Computed values

* one adsorbed palladium atom at a step with a triangular microfacet (B type) on the (111) surface of gold: transition-state theory on PBEsol with r²SCAN+rVV10's prefactor (remark: the same calculation in r2SCAN+rVV10 missed its lab check on barriers) rate per path of descending the step by a hop (25 °C) 20 s⁻¹, rate per path of descending the step by a hop (100 °C) 3400 s⁻¹, rate per path of descending the step by a hop (250 °C) 1.2e+06 s⁻¹, rate per path of descending the step by a hop (400 °C) 3e+07 s⁻¹